Simulation summary

formula	space group	theory	ΔEf [eV/atom]
Zn₃CdSe₄	I-42m, tetragonal	r²SCAN+D4	-0.61